compound & symmetry & system & method & remark & result \\
\hline
YNi4Si (yttrium nickel silicide) & Cmmm, No. 65 & with b the longer of the a and b axes & hybrid DFT (HSE06) & not checked against measurements; this method has a lower state, which isn't used & specific Sharvin conductance, (001) plane 0.634 ×10¹⁵ S/m²; specific Sharvin conductance, (100) plane 0.524 ×10¹⁵ S/m²; specific Sharvin conductance, (010) plane 0.696 ×10¹⁵ S/m²; specific Sharvin conductance, (110) plane 0.556 ×10¹⁵ S/m²; specific Sharvin conductance, (101) plane 0.602 ×10¹⁵ S/m²; specific Sharvin conductance, (011) plane 0.684 ×10¹⁵ S/m² \\
Nb2C (niobium carbide) & Pnma, No. 62 & r²SCAN geometry, b < c < a setting & DFT (PBEsol) & - & specific Sharvin conductance, (111) plane 0.200 ×10¹⁵ S/m² \\
YPtAs (yttrium platinum arsenide) & P63/mmc, No. 194 & crystal structure from r2SCAN & DFT (r2SCAN) & - & specific Sharvin conductance, (0001) plane 0.292 ×10¹⁵ S/m²; specific Sharvin conductance, (10-10) plane 0.193 ×10¹⁵ S/m²; specific Sharvin conductance, (11-20) plane 0.188 ×10¹⁵ S/m²; specific Sharvin conductance, (10-11) plane 0.205 ×10¹⁵ S/m² \\
intermetallic Pd3In & Pm-3m, No. 221 & crystal structure from r2SCAN & DFT (r2SCAN) & - & specific Sharvin conductance, (001) plane 0.739 ×10¹⁵ S/m²; specific Sharvin conductance, (110) plane 0.761 ×10¹⁵ S/m²; specific Sharvin conductance, (111) plane 0.762 ×10¹⁵ S/m² \\
BaCu8P4 (barium copper phosphide) & I4/m, No. 87 & crystal structure from r2SCAN & DFT (PBEsol) & - & specific Sharvin conductance, (001) plane 0.485 ×10¹⁵ S/m²; specific Sharvin conductance, (100) plane 0.277 ×10¹⁵ S/m²; specific Sharvin conductance, (110) plane 0.282 ×10¹⁵ S/m²; specific Sharvin conductance, (101) plane 0.472 ×10¹⁵ S/m²; specific Sharvin conductance, (111) plane 0.460 ×10¹⁵ S/m² \\
CrB-type AlHf & - & - & RPBE & not checked against measurements & specific Sharvin conductance, (111) plane 0.717 ×10¹⁵ S/m²; average Sharvin conductance per unit area over all plane orientations 0.586 ×10¹⁵ S/m² \\
alpha-Zr & P63/mmc & r2SCAN structure & DFT (PBEsol) & - & specific Sharvin conductance, (0001) plane 0.644 ×10¹⁵ S/m²; specific Sharvin conductance, (10-10) plane 0.505 ×10¹⁵ S/m²; specific Sharvin conductance, (11-20) plane 0.517 ×10¹⁵ S/m²; specific Sharvin conductance, (10-11) plane 0.543 ×10¹⁵ S/m² \\
InTaS2 (indium tantalum sulfide) & P-6m2, No. 187 & crystal structure from r2SCAN & hybrid DFT (HSE06) & - & specific Sharvin conductance, (0001) plane 0.206 ×10¹⁵ S/m²; specific Sharvin conductance, (10-10) plane 0.388 ×10¹⁵ S/m²; specific Sharvin conductance, (11-20) plane 0.385 ×10¹⁵ S/m²; specific Sharvin conductance, (10-11) plane 0.388 ×10¹⁵ S/m² \\
Al8Mo3 & C2/m & - & LAK & not checked against measurements; it has a gap in HSE06, so may be no metal & specific Sharvin conductance, (111) plane 0.0136 ×10¹⁵ S/m²; average Sharvin conductance per unit area over all plane orientations 0.0153 ×10¹⁵ S/m² \\
Mg2Cu & Fddd & with a the shortest axis and c the longest & DFT (r2SCAN) & not checked against measurements & specific Sharvin conductance, (111) plane 0.563 ×10¹⁵ S/m²; average Sharvin conductance per unit area over all plane orientations 0.534 ×10¹⁵ S/m² \\
Ca3Al2Ge2 (calcium aluminum germanide) & Immm, No. 71 & structure optimized with r2SCAN, axes chosen so that c > b > a & r²SCAN + spin-orbit coupling & - & specific Sharvin conductance, (001) plane 0.0611 ×10¹⁵ S/m²; specific Sharvin conductance, (100) plane 0.261 ×10¹⁵ S/m²; specific Sharvin conductance, (010) plane 0.215 ×10¹⁵ S/m²; specific Sharvin conductance, (110) plane 0.253 ×10¹⁵ S/m²; specific Sharvin conductance, (101) plane 0.255 ×10¹⁵ S/m²; specific Sharvin conductance, (011) plane 0.211 ×10¹⁵ S/m² \\
LaMg2Pd & Cmcm & r2SCAN structure, axes a < c < b & DFT (r2SCAN) & - & specific Sharvin conductance, (001) plane 0.338 ×10¹⁵ S/m²; specific Sharvin conductance, (100) plane 0.449 ×10¹⁵ S/m²; specific Sharvin conductance, (010) plane 0.216 ×10¹⁵ S/m²; specific Sharvin conductance, (110) plane 0.425 ×10¹⁵ S/m²; specific Sharvin conductance, (101) plane 0.432 ×10¹⁵ S/m²; specific Sharvin conductance, (011) plane 0.307 ×10¹⁵ S/m² \\
Cu5As2 & Ibam & r2SCAN structure, axes c < a < b & DFT (r2SCAN) & - & specific Sharvin conductance, (111) plane 0.538 ×10¹⁵ S/m² \\
B2 ZnRh & - & - & LAK & not checked against measurements & specific Sharvin conductance, (001) plane 1.05 ×10¹⁵ S/m²; specific Sharvin conductance, (110) plane 1.01 ×10¹⁵ S/m²; specific Sharvin conductance, (111) plane 1.01 ×10¹⁵ S/m²; average Sharvin conductance per unit area over all plane orientations 1.02 ×10¹⁵ S/m² \\
intermetallic Ca2Pt2Cd & Immm, No. 71 & structure optimized with r2SCAN, axes chosen so that c > b > a & hybrid DFT (HSE06) & - & specific Sharvin conductance, (001) plane 0.376 ×10¹⁵ S/m²; specific Sharvin conductance, (100) plane 0.571 ×10¹⁵ S/m²; specific Sharvin conductance, (010) plane 0.522 ×10¹⁵ S/m²; specific Sharvin conductance, (110) plane 0.569 ×10¹⁵ S/m²; specific Sharvin conductance, (101) plane 0.569 ×10¹⁵ S/m²; specific Sharvin conductance, (011) plane 0.493 ×10¹⁵ S/m² \\
C14 Laves phase CsNa2 & P63/mmc & r2SCAN structure & r²SCAN + spin-orbit coupling & - & specific Sharvin conductance, (0001) plane 0.163 ×10¹⁵ S/m²; specific Sharvin conductance, (10-10) plane 0.201 ×10¹⁵ S/m²; specific Sharvin conductance, (11-20) plane 0.201 ×10¹⁵ S/m²; specific Sharvin conductance, (10-11) plane 0.213 ×10¹⁵ S/m² \\
Ta2N (tantalum nitride) & P-3m1, No. 164 & crystal structure from r2SCAN & r²SCAN + spin-orbit coupling & - & specific Sharvin conductance, (0001) plane 0.856 ×10¹⁵ S/m²; specific Sharvin conductance, (10-10) plane 0.651 ×10¹⁵ S/m²; specific Sharvin conductance, (11-20) plane 0.654 ×10¹⁵ S/m²; specific Sharvin conductance, (10-11) plane 0.699 ×10¹⁵ S/m² \\
ZrNiH & Cmcm & r2SCAN structure, axes a < c < b & r²SCAN + spin-orbit coupling & - & specific Sharvin conductance, (001) plane 0.759 ×10¹⁵ S/m²; specific Sharvin conductance, (100) plane 0.903 ×10¹⁵ S/m²; specific Sharvin conductance, (010) plane 0.358 ×10¹⁵ S/m²; specific Sharvin conductance, (110) plane 0.866 ×10¹⁵ S/m²; specific Sharvin conductance, (101) plane 0.846 ×10¹⁵ S/m²; specific Sharvin conductance, (011) plane 0.723 ×10¹⁵ S/m² \\
C14 HfAl2 & P63/mmc & r2SCAN structure & LAK & - & specific Sharvin conductance, (0001) plane 0.183 ×10¹⁵ S/m²; specific Sharvin conductance, (10-10) plane 0.181 ×10¹⁵ S/m²; specific Sharvin conductance, (11-20) plane 0.184 ×10¹⁵ S/m²; specific Sharvin conductance, (10-11) plane 0.187 ×10¹⁵ S/m² \\
intermetallic Rb2Au3 & Immm, No. 71 & structure optimized with r2SCAN, axes chosen so that c > b > a & DFT (r2SCAN) & - & specific Sharvin conductance, (001) plane 0.101 ×10¹⁵ S/m²; specific Sharvin conductance, (100) plane 0.256 ×10¹⁵ S/m²; specific Sharvin conductance, (010) plane 0.266 ×10¹⁵ S/m²; specific Sharvin conductance, (110) plane 0.306 ×10¹⁵ S/m²; specific Sharvin conductance, (101) plane 0.247 ×10¹⁵ S/m²; specific Sharvin conductance, (011) plane 0.250 ×10¹⁵ S/m² \\
BaCu2P4 & Fddd & r2SCAN structure, axes a < b < c & DFT (r2SCAN) & - & specific Sharvin conductance, (001) plane 0.0738 ×10¹⁵ S/m²; specific Sharvin conductance, (100) plane 0.0706 ×10¹⁵ S/m²; specific Sharvin conductance, (010) plane 0.0772 ×10¹⁵ S/m²; specific Sharvin conductance, (110) plane 0.0762 ×10¹⁵ S/m²; specific Sharvin conductance, (101) plane 0.0716 ×10¹⁵ S/m²; specific Sharvin conductance, (011) plane 0.0798 ×10¹⁵ S/m² \\
tetragonal Mo5Si3 & - & crystal structure from r2SCAN & hybrid DFT (HSE06) & - & specific Sharvin conductance, (001) plane 0.390 ×10¹⁵ S/m²; specific Sharvin conductance, (100) plane 0.461 ×10¹⁵ S/m²; specific Sharvin conductance, (110) plane 0.429 ×10¹⁵ S/m²; specific Sharvin conductance, (101) plane 0.412 ×10¹⁵ S/m²; specific Sharvin conductance, (111) plane 0.419 ×10¹⁵ S/m² \\
Zr5GaSn3 & P63/mcm & r2SCAN structure & DFT (r2SCAN) & - & specific Sharvin conductance, (0001) plane 0.472 ×10¹⁵ S/m²; specific Sharvin conductance, (10-10) plane 0.240 ×10¹⁵ S/m²; specific Sharvin conductance, (11-20) plane 0.242 ×10¹⁵ S/m²; specific Sharvin conductance, (10-11) plane 0.413 ×10¹⁵ S/m² \\
intermetallic ZrSn2 & Fddd, No. 70 & structure optimized with r2SCAN, axes chosen so that c > b > a & DFT (PBEsol) & - & specific Sharvin conductance, (111) plane 0.435 ×10¹⁵ S/m² \\